Q: What does r²SCAN give for ZnSiAs2 in P-4m2?
A: The density is 4.71 g/cm³, the energy above competing phases is 45 meV/atom and the cohesive energy is 3.20 eV/atom.
Experimentally, ZnSiAs2 (chalcopyrite, I-42d) has a density of 4.7 g/cm³.

Task: estimate the r²SCAN+U+rVV10 result for CuCrO₄ in #2.
Answer: density 3.58 g/cm³ and energy above competing phases 41 meV/atom

Q: What does r²SCAN+rVV10 give for CdZnTe₂ in #122?
A: The density is 5.77 g/cm³, the energy above competing phases is 4 meV/atom and the cohesive energy is 2.53 eV/atom.

Task: estimate the r²SCAN result for Hf₂ZnSb₃ in #115.
Answer: density 9.86 g/cm³, energy above competing phases 0 meV/atom, cohesive energy 4.09 eV/atom and states at Fermi level 0.45 per eV per atom

Q: What does r²SCAN give for CuInPb₂ in #68?
A: The density is 9.83 g/cm³, the energy above competing phases is 72 meV/atom, the cohesive energy is 2.94 eV/atom and the states at Fermi level is 0.42 per eV per atom.

Task: estimate the r²SCAN result for G-phase Zr₆Co₁₆Ge₇.
Answer: density 8.56 g/cm³, energy above competing phases 37 meV/atom, cohesive energy 5.12 eV/atom and states at Fermi level 0.40 per eV per atom

Q: What does r²SCAN give for Mg2Te3O8 in C2/c?
A: The density is 4.89 g/cm³, the energy above competing phases is -27 meV/atom and the cohesive energy is 4.28 eV/atom.

Task: estimate the vdW-DF3-opt2 result for Ba₂Pb₂As₂O in #166.
Answer: density 7.08 g/cm³ and energy above competing phases 49 meV/atom

Task: estimate the r²SCAN result for AlZr₃Ti₅WO₂₀ in #1.
Answer: density 5.48 g/cm³, energy above competing phases 26 meV/atom and cohesive energy 6.93 eV/atom

Task: estimate the r²SCAN result for Sc₁₂Ti₁₂Ta₈C₃₁ in #221.
Answer: density 6.83 g/cm³, energy above competing phases 38 meV/atom, cohesive energy 7.24 eV/atom and states at Fermi level 0.14 per eV per atom

Q: What does r²SCAN give for BaSr₈CaBe₄Ti₂N₁₂ in #129?
A: The density is 4.22 g/cm³ and the cohesive energy is 4.74 eV/atom.

Q: What does r²SCAN+rVV10 give for CsGaTe₂ in #122?
A: The density is 4.92 g/cm³, the energy above competing phases is 61 meV/atom and the cohesive energy is 3.04 eV/atom.

Q: What does r²SCAN give for TaNiPt in #107?
A: The density is 16.48 g/cm³, the energy above competing phases is 3 meV/atom, the cohesive energy is 6.68 eV/atom and the states at Fermi level is 0.41 per eV per atom.

Q: What does r²SCAN+D4 give for LaTe₃ in #11?
A: The density is 5.98 g/cm³, the energy above competing phases is 192 meV/atom and the states at Fermi level is 0.81 per eV per atom.
As measured, LaTe3 (orthorhombic (pseudotetragonal), Cmcm) has a density of 6.88 g/cm³.

Task: estimate the r²SCAN result for Na2PtAu3 in R-3m.
Answer: density 11.79 g/cm³, energy above competing phases 11 meV/atom, cohesive energy 3.40 eV/atom and states at Fermi level 0.25 per eV per atom

Task: estimate the r²SCAN result for NaLiCaI₄ in #62.
Answer: density 3.65 g/cm³, energy above competing phases 19 meV/atom and cohesive energy 2.99 eV/atom

Q: What does r²SCAN give for alpha-Bi₂Sn₂O₇ in #9?
A: The density is 8.25 g/cm³, the energy above competing phases is -31 meV/atom and the cohesive energy is 4.45 eV/atom.

Q: What does r²SCAN give for RbCu2VS4 in Ama2?
A: The density is 3.54 g/cm³, the energy above competing phases is -19 meV/atom and the cohesive energy is 4.10 eV/atom.

Task: estimate the r²SCAN result for LuCoSi in #129.
Answer: density 8.94 g/cm³, energy above competing phases -22 meV/atom, cohesive energy 5.29 eV/atom and states at Fermi level 0.47 per eV per atom

Task: estimate the r²SCAN result for Zr₈N₉ in #164.
Answer: density 6.84 g/cm³, energy above competing phases 67 meV/atom, cohesive energy 7.04 eV/atom and states at Fermi level 0.23 per eV per atom

Q: What does r²SCAN give for Ti₁₇O₃₂ in #119?
A: The density is 3.93 g/cm³, the energy above competing phases is 24 meV/atom, the cohesive energy is 6.75 eV/atom and the states at Fermi level is 0.13 per eV per atom.

Q: What does r²SCAN give for DyTm₃O₆ in #146?
A: The density is 9.16 g/cm³ and the energy above competing phases is 49 meV/atom.

Task: estimate the r²SCAN result for Sn₃VMo₃SbO₁₆ in #35.
Answer: density 6.44 g/cm³, energy above competing phases 58 meV/atom, cohesive energy 5.27 eV/atom and states at Fermi level 0.05 per eV per atom

Task: estimate the r²SCAN result for TiPt₂Al₇ in #139.
Answer: density 6.30 g/cm³, cohesive energy 4.87 eV/atom and states at Fermi level 0.315 per eV per atom